Calculated properties

compound & case & functional & remark & calculated mean energy of the majority-spin Bi s level in the gap (above the valence band edge) [eV] & calculated bottom of the majority-spin Bi s level in the gap (above the valence band edge) [eV] & calculated top of the majority-spin Bi s level in the gap (above the valence band edge) [eV] & filling of the majority-spin Bi s level in the gap [%] & share on Bi of the majority-spin Bi s level in the gap [%] \\
\hline
P42/mnm SnO$_{2}$ containing 5.7×10²⁰ Bi atoms/cm³ in place of 2.08% of the Sn atoms & periodic neutral impurities, r2SCAN lattice of the undoped host, spin-orbit coupling neglected & TASK on r2SCAN geometries & not checked against measurements & 1.60 & 1.50 & 1.62 & 100 & 32 \\